DFT results

α-cristobalite SiO₂(101) with 4.9 Q³ silanols/nm², intact adsorbed butanal, coverage 0.61 per nm² by r2SCAN on r2SCAN+rVV10 geometries (remark: at best metastable, as a reacted form is lower) -> shift of the vacuum level by the adsorbate (relative to the adsorbate-free surface) -0.46 eV
Ca-Si co-doped wurtzite GaN with 25% Ca and 25% Si on the cation sites, stress-free, one quasi-random Ga24Ca12Si12N48 cell, single domain by r2SCAN+rVV10 (remark: this method missed its lab check) -> piezoelectric constant d33 7.5 pm/V, piezoelectric constant d31 -3.2 pm/V, piezoelectric constant d15 -3.0 pm/V, piezoelectric constant d33,f of a clamped film (along c) 4.90 pm/V
dicobalt hexacarbonyl tert-butylacetylene adsorbed on fluorinated monoclinic ZrO2(-111), with 18.0 F per nm², coverage 0.75 per nm², intact by HSE06-D3//r2SCAN+rVV10 (remark: not checked against measurements; the surface is metastable, as it has a lower form) -> adsorption energy (negative if bound) -1.00 eV
reaction [Ge(OH)₅]⁻ + C₃H₄O₄ ⇌ [Ge(C₃H₂O₄)(OH)₃(H₂O)]⁻ + H₂O in aqueous solution, ligand, in any protonation state: malonate by ωB97M-V/SMD//B3LYP-D4 with no outer waters (remark: not checked against measurements, and ωB97M-V/SMD's mean absolute error on binding constants is 8.1 log units) -> log10 of the equilibrium constant at 25 °C 5.8, standard Gibbs energy of reaction at 25 °C -33.3 kJ/mol
amorphous In-Ga-Zn oxide (In:Ga:Zn = 5:1:3), H atom (neighbours In at 1.87 Å (which has 4 O), In at 1.96 Å (4 O); nearest O at 2.71 and 2.84 Å) at an O vacancy holding two H (charge +2; as one H on metal and a hydroxyl; the missing O was bonded to 3 In and 1 Zn; nearest metals In at 2.1 Å, In at 2.1 Å, In at 2.6 Å, Zn at 2.7 Å and In at 3.6 Å) by HSE06 on r2SCAN geometries (remark: such values missed their lab check, which had only other elements; a learned potential made the glass; includes a lasting rearrangement of the glass) -> quadrupole coupling C_Q of ²H 0.066 MHz, field-gradient asymmetry η 0.03
amorphous HfO₂ surface with an OH density of 6.7 nm⁻², reaction Hf(NMe2)4 → HfC8H24N4(H)* (in which the surface's O-H bond parts, with what it took from the surface in brackets; Hf(NMe2)4 = tetrakis(dimethylamido)hafnium) at a full inhibitor layer of chlorotrimethylsilane (bound by SiMe3Cl + H* → SiC3H9* + HCl; 2.5 per nm²), less one molecule per cell,, 1.19 nm² cell by ωB97M-V//r2SCAN+rVV10 (remark: not checked against measurements; one patch of a glass that a learned potential made) -> transition-state energy (relative to the separated reactants) -0.91 eV, activation barrier (from the adsorbed state) 0.29 eV, shift of the transition-state energy by the inhibitor (inhibited less uninhibited surface, each at its best site) 1.74 eV
Co(CO)₄ on the (0001) surface of cobalt by RPBE//rev-vdW-DF2 (remark: the same calculation in rev-vdW-DF2 missed its lab check; a ligand is bound by another atom than usual) -> adsorption energy (negative if bound) -1.08 eV, formation energy (against Co(s), CH4(g), H2O(g) and H2(g)) 7.60 eV
aqueous cleavage of the Si-O bond of Si(OH)2-O in the ring Si(OH)2O(Si(OH)2O)2 (a cluster model of strained SiO2) by H3PO4, 3 further explicit waters, etchant at 1 mol/L, associative path by ωB97M-V/C-PCM//B3LYP-D4 (remark: this method missed its lab check) -> Gibbs energy of the reactant complex relative to the separated reactants (25 °C) 2.2 kJ/mol, Gibbs energy of the first transition state relative to the separated reactants (Si-O forms and H transfer, 25 °C) 75.7 kJ/mol, Gibbs energy of the intermediate relative to the separated reactants (adduct, 25 °C) 46.8 kJ/mol, Gibbs energy of the second transition state relative to the separated reactants (Si-O breaks and 3 H transfers, 25 °C) 74.4 kJ/mol, Gibbs energy of the product complex relative to the separated reactants (25 °C) 28.9 kJ/mol
ligand-exchange equilibrium [Si(OH)₄] + HF ⇌ [SiF(OH)₃] + H₂O in water by r2SCAN-D4/SMD//B3LYP-D4 with 12 explicit outer waters (remark: not checked against measurements, and ωB97M-V/SMD's mean absolute error on binding constants is 1.8 log units) -> log10 of the equilibrium constant at 25 °C 1.5
La,Si-codoped polar orthorhombic (Pca2_1) ZrO₂ with La on 6.25% and Si on 3.12% of the cation sites and compensating vacancies on 1.56% of the O sites, stress-free, one quasi-random Zr29La2SiO63 cell, uniform polarization reversal through the tetragonal structure by HSE06 on r2SCAN+rVV10 geometries -> theoretical band gap (at the transition state) 5.17 eV
4H-SiC(0001), with one H on each top Si atom, after adsorbing 1.0 HCl per nm², 0.98 nm² cell by HSE06//r2SCAN+rVV10 (remark: a rebuilt layer, which a real surface needn't reach; on the hexagonally stacked one of this polytype's two terraces; r2SCAN+rVV10 missed its lab check on level shifts) -> shift of the vacuum level from the unmodified surface (against the potential deep in the slab) 0.10 eV
an O vacancy near the interface of SiO2 on Si(111), 2.2 Å into the amorphous SiO2 from interface 2, at a site bonded to 2 Si, Fermi level at the VBM of Si, against O2 molecules by HISS (remark: one site in one model; not checked against measurements) -> formation energy (charge 0) 5.56 eV
single gas-phase pair of neutral H and I atoms, lowest electronic state found, positive if the I end is positive by scalar-relativistic r2SCAN -> dipole moment (0.05 Å apart) -0.12 D, dipole moment (0.07 Å apart) -0.06 D, dipole moment (0.1 Å apart) -0.04 D, dipole moment (0.125 Å apart) -0.06 D, dipole moment (0.15 Å apart) -0.06 D, dipole moment (0.2 Å apart) -0.05 D
InGaZnO₄ in a low-density amorphous state at 5.53 g/cm³, O atom (bonded to 3 In and 1 Ga at 1.84 to 2.35 Å), defect-free, quenched sample 3 by r2SCAN with semicore states (remark: such values missed their lab check; a learned potential made the glass) -> quadrupole coupling C_Q of ¹⁷O -3.53 MHz
gas-phase O⁺ formation via e⁻ + NO → N + O⁺ + 2e⁻ by r2SCAN-D4//ωB97X-D3(BJ) (remark: not checked against measurements) -> thermochemical threshold energy at 0 K 20.15 eV
amorphous mixed oxide of indium, gallium and zinc in the atomic proportions 10:1:1, O atom (neighbours Ga at 1.92 Å (which has 5 O), In at 2.05 Å (5 O), In at 2.13 Å (5 O)), defect-free, quenched sample 2, 1 eV broadening, energy scale calibrated to ZnO's measured peak by r2SCAN with a full core hole (remark: not checked against measurements; a learned potential made the glass) -> peak cross-section of the O K-edge absorption (1st of 4 peaks) 0.98 Mb, peak cross-section of the O K-edge absorption (2nd of 4 peaks) 0.75 Mb, peak cross-section of the O K-edge absorption (3rd of 4 peaks) 0.61 Mb, peak cross-section of the O K-edge absorption (4th of 4 peaks) 0.45 Mb
wurtzite AlN with Mg on 4.17% of the cation sites and O on 4.17% of the anion sites, stress-free, one quasi-random Al46Mg2N46O2 cell by r2SCAN -> longitudinal sound speed along c at open circuit 10.98 km/s
freestanding (101)-oriented tetragonal Hf₀.₅Zr₀.₅O₂ (P42/nmc) thin film with a thickness of 6 cation layers, indexed on a 3.6 × 3.6 × 5.2 Å cell, Hf and Zr in alternate planes, bare, doped with 2 Gd for Hf and 1 O vacancy per 45 Å² cell, dopants in the second cation layer by r2SCAN+rVV10 (remark: not checked against measurements) -> mean effective coordination number of Gd 7.65, mean bond length of Gd 2.340 Å, mean Bader charge of Gd 2.13 e, shortest distance from Gd to Gd 3.61 Å, shortest distance from Gd to O vacancy 4.03 Å, mean change in the bond vectors far from the dopants 0.04 Å
gas-phase reaction Mo(NtBu)2(NMe2)2 → Mo(NtBu)2H(NMe2) + MeN=CH2 by r2SCAN-D4//PBE0-D3(BJ) (remark: not checked against measurements) -> activation enthalpy at 298 K (one step) 184.5 kJ/mol
Ru (0001), bare, reaction HfCl4 → HfCl3* + Cl* at a full inhibitor layer of 3-hexyne (bound by hexyne → C6H9* + ½ H2; 3.2 per nm²), less one molecule per cell,, 1.57 nm² cell by r2SCAN+rVV10 -> Bader charge of the reacting Hf atom at the transition state 2.17 e, Bader charge of the reacting Cl atom at the transition state -0.56 e
amorphous Al₂O₃ surface with an OH density of 7.2 nm⁻², reaction O-H* + MoO2Br2 → O-MoO2Br* + HBr at a full inhibitor layer of acetic acid (bound by AcOH + OH* → C2H3O2* + H2O; 5.4 per nm²), 1.11 nm² cell by r2SCAN+rVV10 (remark: one patch of a glass that a learned potential made; the reference layer relaxed to a lower form; the slab has a lower form) -> reacting H-Br distance at the transition state 1.59 Å, reacting Mo-O distance at the transition state 1.96 Å, reacting O-H distance at the transition state 1.36 Å, reacting Mo-Br distance at the transition state 3.79 Å
gaseous TiCl3(OiPr)⁻, doublet, anion of: trichloro(isopropoxo)titanium by ωB97X-D3(BJ) -> Hirshfeld charge on the Ti atom 0.33 e, Hirshfeld charge on each Cl atom -0.34 e, Hirshfeld charge on the isopropoxo ligand -0.29 e, Hirshfeld spin population on the Ti atom 0.89, lowest Hirshfeld spin population on one Cl atom 0.01, highest Hirshfeld spin population on one Cl atom 0.04
amorphous In-Ga oxide (In:Ga = 1:1), O atom (bonded to 3 In; 2.71 Å from the defect) at an O vacancy holding one H (charge -1; as H on metal; the missing O was bonded to 4 In; nearest metals In at 2.1 Å, In at 2.3 Å, In at 2.3 Å, In at 2.6 Å and Ga at 3.1 Å) by r2SCAN (remark: not checked against measurements; a learned potential made the glass; it may ionize in a larger cell; metals trap two of the electrons, and in HSE06 such forms are almost never as stable as charge +1; without the cell's charged background, about 0.2 eV higher per unit of positive charge; with the core hole its sign may differ) -> initial-state O 1s binding-energy shift (relative to its element's mean in the defect-free film) -0.11 eV, initial-state O 1s binding-energy shift (relative to the same atom without the defect) 0.26 eV
the C11b MoSi2(110) / 7.1 S atoms per nm² / C11b MoSi2(110) junction, listed from the bottom up, close-packed rows parallel by PBEsol (remark: the same calculation in r2SCAN missed its lab check; an idealized interface) -> work of separation (at the weakest cut) 0.69 J/m²
MoH2Cp2 adsorbed on Mo(110) by detailed balance with unit sticking on r2SCAN+rVV10//rev-vdW-DF2 (remark: the same calculation in rev-vdW-DF2 missed its lab check on binding energies; some starts fell apart, so it may be short-lived) -> log10 of the desorption rate constant in s⁻¹ (200 °C) -17.3, log10 of the desorption rate constant in s⁻¹ (300 °C) -11.1, log10 of the desorption rate constant in s⁻¹ (400 °C) -6.8
initially bare (110)-oriented GaAs after a surface uptake of 4.4 × 10¹⁴ HF/cm², 1.35 nm² cell by rev-vdW-DF2//r2SCAN+rVV10 (remark: r2SCAN+rVV10 missed its lab check on level shifts) -> shift of the vacuum level from the unmodified surface (against the potential deep in the slab) 1.08 eV
O vacancy holding two H in amorphous In-Zn oxide (In:Zn = 1:3), mean over sites, Fermi level at the conduction band minimum, against ½O2 and ½H2 by r2SCAN (remark: a learned potential made the glass; not checked against measurements) -> formation energy (charge +2) 1.90 eV, formation energy (charge 0) 3.82 eV
IrSi (iridium monosilicide) [Pnma], 0.2 at.% excess Ir by RPBE + transition-state theory with r2SCAN vibrations (remark: the same calculation in r2SCAN missed its lab check on diffusion in compounds; the perfect crystal would probably distort at 0 K; a lower path may exist; the crystal distorts easily, so it may depend on the cell; may not be converged with the cell's size) -> Arrhenius activation energy at 300 °C of the net-transport (not tracer) diffusivity of Ir (along a) 1.87 eV, log10 of the net-transport (not tracer) diffusivity of Ir in cm²/s at 100 °C (along a) -31.3, log10 of the net-transport (not tracer) diffusivity of Ir in cm²/s at 300 °C (along a) -22.5, log10 of the net-transport (not tracer) diffusivity of Ir in cm²/s at 400 °C (along a) -20.0
diamond cubic silicon [Fd3̄m], carbon-fluorine pair (C_Si–Fᵢ), charge +1, C1 but nearly Cs symmetry, atom: the defect's F, with 2 Si as neighbours by r2SCAN -> on-site force constant (stiffest axis, with all other atoms held) 19.2 eV/Å², on-site force constant (middle axis, with all other atoms held) 2.32 eV/Å², on-site force constant (softest axis, with all other atoms held) 1.43 eV/Å²
W (110), bare, reaction [CH3S]* + Mo(CO)6 → [CH3S]Mo(CO)5* + CO at a full inhibitor layer of methanethiol (bound by MeSH → CH3S* + ½ H2; 8.1 per nm²), 1.48 nm² cell, gas at 10 Pa by transition-state theory on rev-vdW-DF2//r2SCAN+rVV10 (remark: not checked against measurements; a higher saddle may lie on the way; a product has no bond to the surface, and might desorb; from a constrained structure, not a true saddle; with estimated vibrations) -> log10 of the reverse rate constant in s⁻¹ (250 °C) -0.9
gaseous RhCl, name: rhodium monochloride by ωB97M-V//ωB97X-D3(BJ) (remark: not checked against measurements) -> vertical ionization energy 9.14 eV, adiabatic ionization energy 9.02 eV
the gas-phase dissociative electron attachment e⁻ + C6H6 → Ph⁻ + H, parent molecule: benzene by r2SCAN-D4//ωB97X-D3(BJ) (remark: not checked against measurements) -> thermochemical threshold energy at 0 K 3.71 eV